First-principles data

| formula | space group | case | method | remark | result |
|---|---|---|---|---|---|
| Ag3HgI3 | C2/m | - | AMSET (on r2SCAN's bands) | - | μn (photodiode) 36.0 cm2/V·s; hole mobility in the photodiode 7.9 cm2/V·s |
| As16S17 | P1 | wavelength: 355, thickness: 2000, diameter: 50, bias: 3, gap: HSE06, bands: semilocal | AMSET (on r2SCAN's bands) | without piezoelectric scattering | μn (photodiode) 3.8 cm2/V·s; hole mobility in the photodiode 16.8 cm2/V·s |
| rock-salt NaBr | - | wavelength: 193, thickness: 2000, diameter: 50, bias: 3, gap: HSE06, bands: semilocal, hole mobility: 20 | AMSET (on r2SCAN's bands) | with an input set by hand | μn (photodiode) 26.1 cm2/V·s |
| Ba2PbO3 | P2_1/c | wavelength: 355, thickness: 2000, diameter: 50, bias: 3, gap: HSE06, bands: semilocal, electron mobility: 6, hole mobility: 1 | a device simulation on DFT inputs | with an input set by hand | μn (photodiode) 6.0 cm2/V·s; hole mobility in the photodiode 1.0 cm2/V·s |
| monoclinic ScOF | P21/c | wavelength: 193, thickness: 2000, diameter: 50, bias: 3, gap: HSE06, bands: semilocal, shift: -0.4 | AMSET (on r2SCAN's bands) | with an input set by hand | μn (photodiode) 5.9 cm2/V·s; hole mobility in the photodiode 12.1 cm2/V·s |
| orthorhombic Ba2SiO4 | Pnma | - | AMSET (on r2SCAN's bands) | - | μn (photodiode) 10.5 cm2/V·s; hole mobility in the photodiode 0.8 cm2/V·s |
| Zr3WN6 | Cmc21 | - | AMSET (on r2SCAN's bands) | - | μn (photodiode) 54.9 cm2/V·s; hole mobility in the photodiode 20.3 cm2/V·s |
| HgMoO4 | C2/c | - | AMSET (on r2SCAN's bands) | - | μn (photodiode) 11.5 cm2/V·s; hole mobility in the photodiode 5.3 cm2/V·s |
| K2Hf2S5 | C2/c | - | AMSET (on HSE06's bands) | - | μn (photodiode) 6.6 cm2/V·s; hole mobility in the photodiode 3.4 cm2/V·s |